amorphous InGaZnO4 of low density (4.75 g/cm³), In atom (bonded to 6 O; 3.47 Å from the defect) at interstitial H (charge -1; as H on metal; nearest metals Ga at 1.7 Å, Zn at 1.8 Å, Ga at 3.1 Å, In at 3.4 Å and In at 3.5 Å) by LAK on r²SCAN geometries (remark: such values missed their lab check, which had only other elements; a learned potential made the glass; usually not the lowest form at this charge) → C_Q(¹¹⁵In) -214 MHz
gas-phase reaction MnCp(vtms)(CO)2 → MnCp(vtms)(CO) + CO, vtms: vinyltrimethylsilane by a collision-limit estimate on ωB97M(2)//PBE0-D3(BJ) (remark: not checked against measurements; the functionals disagree widely; far from the other functionals) → log10 of an upper bound on the high-pressure rate constant in s⁻¹ at 200 °C -9.7, log10 of an upper bound on the high-pressure rate constant in s⁻¹ at 300 °C -4.7, log10 of an upper bound on the high-pressure rate constant in s⁻¹ at 400 °C -1.2
(N, F) co-doped rutile TiO2 with 1 N and 1 F on O sites in 16 formula units, lowest arrangement found, stress-free, space group Fmm2, the ideal rutile cell's axes a ≤ b by LDA (remark: not checked against measurements; functionals disagree on how polar it is; undoped rutile TiO2 comes out much too soft; includes local shifts around the defects) → average Ti polar off-centering along a 0.012 Å, average polar displacement of Ti along b 0.012 Å, average polar shift of Ti in the c direction 0.000 Å
gaseous Al(OiPr)3, name: triisopropoxoaluminium by r²SCAN-D4//ωB97X-D3(BJ) (remark: not checked against measurements) → vertical IP 8.88 eV, IP_ad 8.71 eV, electron affinity E(optimized neutral) − E(optimized anion) 0.33 eV, first VDE of the corresponding monoanion 1.63 eV
the gas-phase ion-pair formation e⁻ + VO(NH2)3 → VO(NH2)2⁺ + NH2⁻ + e⁻ by ωB97M-V//ωB97X-D3(BJ) (remark: not checked against measurements) → 0 K thermochemical threshold energy 10.26 eV
neutral He atom interacting with a neutral Re atom in vacuum, lowest electronic state identified by scalar-relativistic r²SCAN → energy of the HOMO with the atoms 0.1 Å apart -5.15 eV, energy of the HOMO with the atoms 0.125 Å apart -5.13 eV, energy of the HOMO with the atoms 0.15 Å apart -5.12 eV, energy of the HOMO with the atoms 0.2 Å apart -5.02 eV, energy of the HOMO with the atoms 0.25 Å apart -5.01 eV, energy of the HOMO with the atoms 0.3 Å apart -4.99 eV
the gas-phase ion-pair formation e⁻ + AlMeEt → AlMe⁺ + C2H5⁻ + e⁻ by r²SCAN-D4//ωB97X-D3(BJ) (remark: not checked against measurements) → 0 K thermochemical threshold energy 9.72 eV
SF + F⁺ + 2e⁻ channel in the electron ionization of gas-phase SF2 by r²SCAN-D4//ωB97X-D3(BJ) (remark: not checked against measurements) → 0 K thermochemical threshold energy 21.33 eV
clean W(110), reaction Hf(NEtMe)4 → Hf(NEtMe)3* + NEtMe* (Hf(NEtMe)4 = tetrakis(ethylmethylamido)hafnium) at a full inhibitor layer of bis(dimethylamino)dimethylsilane (bound by SiMe2(NMe2)2 → SiC4H12N* + C2H6N*; 1.3 per nm²), in-plane cell area 1.48 nm², pressure of the gas 10 Pa by transition-state theory on r²SCAN+rVV10 (remark: not checked against measurements; an unconfirmed saddle; the inhibitors move aside, over an unknown barrier; the product can fall back, so it assumes a further step that takes 1 s; the top may be a constrained point on the way into the layer; with estimated vibrations) → log10 of the net rate per site in s⁻¹ at 150 °C, ignoring competing reactions -32.6, log10 of the net rate per site in s⁻¹ at 250 °C, ignoring competing reactions -30.3, log10 of the net rate per site in s⁻¹ at 350 °C, ignoring competing reactions -28.7
gaseous AlMe2I⁻, doublet, anion of: iododimethylaluminium by ωB97X-D3(BJ) → ZPE correction 1.938 eV
ligand exchange [Hg(H2O)6]²⁺ + C2H3O2⁻ ⇄ [Hg(C2H3O2)(H2O)3]⁺ + 3 H2O in aqueous medium, ligand, in any protonation state: acetate by ωB97M-V/SMD//B3LYP-D4 with no outer waters (remark: this method missed its lab check; the method's mean absolute error on like measurements is 8.1 log units) → log10 of the complex formation constant at 25 °C 10.3, standard reaction Gibbs energy at 25 °C -59.0 kJ/mol
H-covered Ni(110) at a coverage of 17.7 H atoms/nm², starting from the clean surface, reaction H(g) → H(surface), 0.68 nm² slab cell by rev-vdW-DF2//r²SCAN+rVV10 (remark: r2SCAN+rVV10 missed its lab check; its electronic state is in doubt) → average ΔE of reaction over the coverage range from zero to the present coverage -2.85 eV
GaN (P63mc, #186), ordered alloy with scandium at a site fraction x = 1/2 on the gallium sublattice, wurtzite-type, uncharged GaScN2 cell with P3m1 symmetry, Sc ordered into full (0001) monolayers, shear plane (10-10), shear direction [-12-10], stress-free in all other components by r²SCAN → E_strain at shear strain γ = 1.4% 0.6 meV per atom, E_strain at shear strain γ = 3.5% 3.6 meV per atom, E_strain at shear strain γ = 7% 13.9 meV per atom, E_strain at shear strain γ = 10.5% 30.1 meV per atom, E_strain at shear strain γ = 14% 50.4 meV per atom, E_strain at shear strain γ = 17.5% 73.1 meV per atom
reaction 1/2 [NiCl2]2(g) + 6 SiH3Cl(g) → NiSi2(s) + 4 SiCl2(g) + 9 H2(g) by optB88-vdW//rev-vdW-DF2 (remark: this method missed its lab check, putting depositions too far uphill) → electronic energy of reaction 1.85 eV, free energy of reaction, ΔG_r, at 200 °C and a partial pressure of 1 bar for each gas -2.15 eV, free energy of reaction, ΔG_r, at 300 °C and a partial pressure of 1 bar for each gas -2.88 eV, free energy of reaction, ΔG_r, at 400 °C and a partial pressure of 1 bar for each gas -3.62 eV
clean Si(001)-2×1, strained by +3.0% in its plane, reaction PH3(g) → PH2* + H* (dissociative adsorption) at the two atoms of one dimer (bare Si and bare Si), 2.51 nm² cell by RPBE//r²SCAN+rVV10 (remark: not checked against measurements) → E_ads before reaction (negative = bound) -0.74 eV, overall reaction energy, from the separated reactants to the product -1.84 eV
β-Si3N4, nitrogen vacancy, charge +2, spin 1/2, on the N site with 3 Si at a mean 1.73 Å, about Cs symmetry, nucleus: Si with 3 N at 1.68 Å, with the most spin by r²SCAN on HSE06 geometries (remark: this charge is never the stable one; the isotropic part lacks core polarization) → A_iso(²⁹Si) -112 MHz, anisotropic HF interaction constant b for ²⁹Si (defined by A∥ = a + 2b) -14.6 MHz